First-principles data

Compound  Space group  Functional  Tc obtained by solving the anisotropic Eliashberg equations [K]
Ti4CN3  Pm-3m  anisotropic Eliashberg theory in PBEsol  4.2
monoclinic TiV₂C₃  C2/m, #12  anisotropic Eliashberg theory in PBEsol  6.9